{"formula": "gaseous ClNO", "case": "name: nitrosyl chloride", "xc": "ωB97M-V//ωB97X-D3(BJ)", "remark": "not checked against measurements; spin-contaminated", "anion vertical detachment energy (anion consists of loosely bound fragments) [eV]": 3.37}
{"formula": "an isolated pair of neutral Tc and Pb atoms", "case": "lowest electronic state found, spin-unrestricted", "xc": "scalar-relativistic r²SCAN", "Nα − Nβ at R = 0.4 Å": 3, "Nα − Nβ at R = 0.45 Å": 3, "Nα − Nβ at R = 0.5 Å": 1, "Nα − Nβ at R = 0.6 Å": 1, "Nα − Nβ at R = 0.7 Å": 1, "Nα − Nβ at R = 0.8 Å": 1}
{"formula": "gas-phase oxidative addition of H2O to RhCl(PF3)2 to form RhH(OH)Cl(PF3)2", "xc": "CCSD(T)//ωB97X-D3(BJ)", "remark": "the same calculation in ωB97M-V missed its lab check on activation energies; its basis overbinds saddles with such heavy atoms, so the barrier is probably too low", "ΔH‡(298 K) relative to separated reactants on the singlet surface [kJ mol⁻¹]": 65.2}
{"formula": "the gas-phase dissociation PCl2(SH)⁻ → PCl(SH)⁻ + Cl", "xc": "ωB97M-V//ωB97X-D3(BJ)", "remark": "not checked against measurements", "D(0 K) [eV]": 2.89}
{"formula": "amorphous In-Ga-Zn oxide (In:Ga:Zn = 2:1:1)", "case": "Ga atom (neighbours O at 1.82, 1.83, 1.88 and 2.10 Å; H at 1.74 Å; nearest metal Ga at 2.98 Å; 1.74 Å from the defect) at an O vacancy holding two H (charge +1; as two H on metals; the missing O was bonded to 1 In, 1 Ga and 2 Zn; nearest metals In at 1.8 Å, Zn at 2.2 Å, Zn at 2.2 Å, Ga at 2.3 Å and Zn at 3.5 Å)", "xc": "LAK on r²SCAN geometries", "remark": "a learned potential made the glass; the structure isn't a minimum in HSE06; this form is never the stable one in HSE06", "site-projected s spin magnetisation (PAW sphere) [electrons]": -0.002, "p component of the local spin magnetization in the PAW sphere [electrons]": 0.008, "local d spin magnetization in the PAW sphere [electrons]": 0.014}
{"formula": "the gas-phase ion-pair formation e⁻ + SiF2I → SiF2⁺ + I⁻ + e⁻", "xc": "r²SCAN-D4//ωB97X-D3(BJ)", "remark": "not checked against measurements", "thermodynamic threshold energy at 0 K [eV]": 8.96}
{"formula": "wurtzite ZnO", "sg": "P63mc", "case": "Y on Zn's site", "xc": "r²SCAN with HSE06 band edges", "remark": "a further charge may be stable; this method missed its lab check", "highest stable charge q [e]": 1, "lowest charge state that is stable [e]": 0.00}
{"formula": "gaseous MoCp2Br2", "case": "name: dibromobis(cyclopentadienyl)molybdenum", "xc": "PBE0-D3(BJ)//ωB97X-D3(BJ)", "remark": "not checked against measurements", "first vertical ionization energy [eV]": 6.69, "adiabatic ionization potential [eV]": 6.52, "E(neutral) − E(anion) with both at the neutral equilibrium geometry [eV]": 0.42, "adiabatic EA (anion relaxes to weakly associated fragments) [eV]": 1.77, "anion vertical detachment energy (anion consists of loosely bound fragments) [eV]": 3.22}
{"formula": "glassy InGaZnO4", "case": "O atom (bonded to 2 In and 1 Ga; 2.45 Å from the defect) at interstitial H (charge -1; as a hydroxyl; nearest metals Ga at 2.4 Å, In at 2.5 Å, In at 2.7 Å, In at 2.9 Å and In at 3.1 Å)", "xc": "r2SCAN", "remark": "such values missed their lab check; a learned potential made the glass; metals trap two of the electrons, and in HSE06 such forms are almost never as stable as charge +1; includes a lasting rearrangement of the glass", "¹⁷O C_Q [MHz]": 5.78, "ηQ": 0.24}
{"formula": "WO2Cl2_ads + SiH3_ads → WO2Cl_ads + SiH3Cl_ads over W(110)", "xc": "rev-vdW-DF2", "remark": "this method puts whole depositions too far uphill; a pose with a barely broken bond is lower", "reaction energy for separately adsorbed reactants and products [eV]": 0.14}
{"formula": "Nb(110) with a terrace Cl coverage of 0.8 nm⁻²", "case": "etch step *NbCl3 + *Cl → NbCl4(g) (the Nb is an adatom, and takes Cl from the terrace), 1.23 nm² supercell", "xc": "r²SCAN+rVV10", "Bader charge of the reacting Cl atom at the transition state [e]": -0.75}
{"formula": "β-phase Si3N4(0001) with mixed surface termination, 6.0 NH2 plus 6.0 NH per nm²", "case": "etch step (*N)2(*NH)Si(NH2) + HBr(g) → (*N)2(*NH)SiBr + NH3(g) (HBr replacing NH2), 1.50 nm² supercell", "xc": "ωB97M-V//r²SCAN+rVV10", "remark": "r2SCAN+rVV10 missed its lab check on barriers; a higher saddle may lie on the way; the saddle covers only a later part of the step; the saddle covers only part of the step", "reverse activation barrier relative to the adsorbed products [eV]": 1.49}
{"formula": "zinc-blende-type AlN alloyed with Zn and Si at cation fractions of 12.5% and 12.5%, respectively", "case": "unstressed, disorder represented by a single Al36Zn6Si6N48 quasirandom cell", "xc": "r²SCAN+rVV10", "effective coordination number (ECN) of N": 3.8, "average bond distance of N to its bonded neighbors [angstrom]": 1.873}
{"formula": "gas-phase reaction MoOF4 + Si(NH2)4 → Mo(OSi(NH2)3)(NH2)F4", "case": "second reactant: a molecular model of an amino group; surface modeled: silicon nitride", "xc": "transition-state theory with Eckart tunneling on PW6B95-D3(BJ)//ωB97X-D3(BJ) (ωB97X-V for some structures)", "remark": "not checked against measurements; part of the path wasn't followed, so the barrier may be higher", "log10 rate constant (cm3 molecule-1 s-1, 100 °C, high-P limit)": -23.4, "log10 rate constant (cm3 molecule-1 s-1, 200 °C, high-P limit)": -21.6, "log10 rate constant (cm3 molecule-1 s-1, 300 °C, high-P limit)": -20.5, "log10 rate constant (cm3 molecule-1 s-1, 400 °C, high-P limit)": -19.6}
{"formula": "pristine Ir(111)", "case": "surface Ir atom (bonded to 9 Ir, and to C of the adsorbate; 0.1 Å above the adsorbate-free surface's top heavy atom; one of 2 alike) beside intact adsorbed C2H4, areal coverage of 0.98 per square nanometer", "xc": "PBEsol ΔSCF on r²SCAN+rVV10 geometries", "Ir 4f7/2 BE (vs. EF, one-point calibration to experiment) [eV]": 60.44, "XPS chemical shift of Ir 4f7/2 from the substrate component [eV]": -0.36}
{"formula": "α-Al2O3", "sg": "R-3c", "case": "Zn on Al's site next to interstitial H, charge 0, C1 symmetry, local vibrational mode: the 3rd highest of 3, a bend or wag of H across its bond to O", "xc": "HSE06 at r²SCAN's lattice", "harmonic wavenumber ν̃ [1/cm]": 1023}
{"formula": "tetragonal-phase HfO2 with space group P42/nmc", "case": "pinned to the (101) surface mesh of the polar phase at 0% biaxial strain, own lowest-energy film orientation", "xc": "HSE06 on r²SCAN+rVV10 geometries", "remark": "not checked against measurements", "energy of the highest filled state with respect to the polar Pca2_1 film's, with the anions as the alignment reference [eV]": -0.16, "CBM relative to the polar Pca21 film's CBM, anion-aligned [eV]": 0.06}
{"formula": "aqueous cleavage of the Si-N bond of Si(NH2)3-NHSiH3 (a cluster model of silicon nitride) by HO2⁻ (keeping its O-O bond)", "case": "3 extra explicit H2O, [etchant] = 1 M, associative pathway", "xc": "PBE0-D3(BJ)/SMD//B3LYP-D4", "remark": "this method missed its lab check", "ΔGRC relative to isolated reactants (T = 25 °C) [kJ mol⁻¹]": 6.2, "G_rel of the 1st TS (forming Si–O bond, 25 °C, zero at separated reactants) [kJ mol⁻¹]": 42.2, "Gibbs free energy at 25 °C of adduct intermediate Int1 referenced to the infinitely separated reactants [kJ mol⁻¹]": 27.7, "relative free energy of the second transition structure (H transfer) at 25 °C, with the sum of the isolated reactants set to zero [kJ mol⁻¹]": 51.5, "free energy of intermediate 2 (an adduct) with respect to the isolated reactants at 25 °C [kJ mol⁻¹]": 55.6, "product-complex free energy at 25 °C, referenced to the free reactants [kJ mol⁻¹]": -5.5}
{"formula": "otherwise H-terminated Si(110)", "case": "band of the Si-Cl stretch of Cl bonded to Si (one mode per cell) at the reacting site after the step SiH2Cl2(g) → SiH2Cl* + Cl* (at two bonded surface atoms (bare Ge and bare Ge)), 1.3 nm² surface cell", "xc": "r²SCAN+rVV10", "remark": "the product may have lower forms", "average length of the stretching bonds [angstrom]": 2.060, "Cartesian IFC between the bonded atoms in the bond direction [eV/Å²]": 14.6}
{"formula": "an isolated pair of neutral Ni and In atoms", "case": "lowest electronic state found, relative to the separate atoms", "xc": "scalar-relativistic PBE0", "remark": "not checked against measurements", "E_int at R = 1.3 Å [eV]": 39.10, "E_int at R = 1.4 Å [eV]": 24.46, "E_int at R = 1.5 Å [eV]": 15.03, "E_int at R = 1.6 Å [eV]": 8.985, "E_int at R = 1.8 Å [eV]": 2.638, "E_int at R = 2 Å [eV]": -0.226}
{"formula": "Mn at the interface of a Σ13 (510)[001] symmetric tilt bicrystal of fcc Cu", "case": "substitutional at Cu site, 1.02 solute atoms/nm²", "xc": "LDA + Landauer transport", "remark": "the same calculation in r2SCAN missed its lab check on pure metals' clean boundaries; the functionals differ widely on the added resistance; what a magnetic solute adds depends strongly on the functional; may not be converged", "excess specific resistance relative to the clean boundary [fΩ m²]": 0.035, "resistance–area product (RA) [fΩ m²]": 0.143, "mean electron reflectance [%]": 14.0, "conductance per area from the Landauer formula [×10¹⁵ S/m²]": 0.9750}
{"formula": "gas-phase reaction [ZrF4]2 → 2 ZrF4", "xc": "CCSD(T)//PBE0-D3(BJ)", "remark": "not checked against measurements", "ΔH_diss at 298 K [kJ mol⁻¹]": 104.5}
{"formula": "diffusion of the Cu self-interstitial along the (101)[010] symmetric tilt grain boundary in θ-CuAl2", "xc": "PBEsol", "remark": "not checked against measurements; a lower structure of the clean boundary exists", "E_seg relative to the same defect in bulk CuAl2 (negative = bound) [eV]": -0.79}
{"formula": "siloxane-bridged α-quartz SiO2(0001) with 4.9 HBr/nm² adsorbed on the bare surface", "case": "1.44 nm² supercell", "xc": "RPBE//r²SCAN+rVV10", "remark": "a rebuilt layer, which a real surface needn't reach", "ΔE_vac vs. the unmodified surface (referenced to the potential deep in the slab) [eV]": -0.66}
{"formula": "W substituting for In, with H added, near the a-HfO2/a-In3GaZn2O8 interface", "case": "within non-crystalline In3GaZn2O8, 1.3 Å from interface no. 1", "xc": "TASK", "remark": "one site in one model; a metastable level in HSE06; the glass itself may hold the carrier; includes a wider rearrangement of the stack; the same calculation in HSE06 missed its lab check", "+2/+1 CTL referenced to the VBM of amorphous In3GaZn2O8 [eV]": 1.80}
{"formula": "the gas-phase reaction ScCl2(OSiMe3) → ScCl2 + OSiMe3", "xc": "a collision-limit estimate on PBE0-D3(BJ)", "remark": "not checked against measurements", "upper limit of log10 k∞ (k∞ in s⁻¹) at 200 °C": -41.2, "upper limit of log10 k∞ (k∞ in s⁻¹) at 300 °C": -30.7, "upper limit of log10 k∞ (k∞ in s⁻¹) at 400 °C": -23.3}
{"formula": "clean (110) surface of NiAl", "case": "surface Ni atom (bonded to 6 Al and 4 Ni, and to Ti of the adsorbate; 0.3 Å below the adsorbate-free surface's top heavy atom) beside intact adsorbed Ti(OMe)4, areal coverage of 1.08 per square nanometer", "xc": "r²SCAN on r²SCAN+rVV10 geometries", "ground-state Bader charge of Ni [e]": -2.13, "net Bader charge of the core-ionized nickel atom, core-hole charge included [e]": -1.49}
{"formula": "CH3CH2CH_ads on platinum (111)", "xc": "RPBE//rev-vdW-DF2", "remark": "the same calculation in rev-vdW-DF2 missed its lab check", "formation energy relative to CH4(g) and H2(g) [eV]": 2.74}
{"formula": "aqueous [Zr(OH)2(H2O)6]²⁺", "case": "dodecahedral, singlet", "xc": "ωB97M-V/SMD//B3LYP-D4 with 12 explicit outer waters", "mean total outer-water charge ⟨Q_IAO⟩ [e]": 0.57}
{"formula": "TaP", "sg": "I41md", "case": "free-standing 1.71 nm thick (001) film, 12 atomic layers, unlike faces with the top one Ta-terminated", "xc": "PBEsol + non-self-consistent spin-orbit coupling on rescaled r²SCAN geometries", "remark": "functionals differ widely on its moments", "density of states at the Fermi level [states/(eV atom)]": 0.480}
{"formula": "CsCl-type RuAl(110) / 4 atomic planes of hcp Ru(0001) / CsCl-type RuAl(110) junction", "case": "bottom-up layer order, 5:10:5 surface-cell ratio, up to 3.2% applied strain, close-packed rows parallel", "xc": "r²SCAN + Landauer transport", "remark": "this method missed its lab check on sharp joins of pure metals; an idealized interface; it has moments that may be an artifact", "resistance–area product (RA) [fΩ m²]": 2.09, "mean electron reflectance [%]": 74.0, "conductance per area from the Landauer formula [×10¹⁵ S/m²]": 0.3545}
{"formula": "the hcp Ru(0001) / one sheet of h-BN / hcp Ru(0001) junction", "case": "listed from the bottom up, matched at 13:16:13 surface cells, strained by up to 1.4%, each crystal's close-packed rows turned from the last one's by 14° then 14°, taking the sheet's zigzag rows", "xc": "r²SCAN+rVV10", "remark": "an idealized interface; a layer is distorted or partly rebuilt", "net Bader charge per unit area of the lower Ru [e/nm²]": 0.8, "net Bader charge per area of the h-BN [e/nm²]": -1.5, "net sheet charge density of the upper Ru (Bader partitioning) [e/nm²]": 0.7}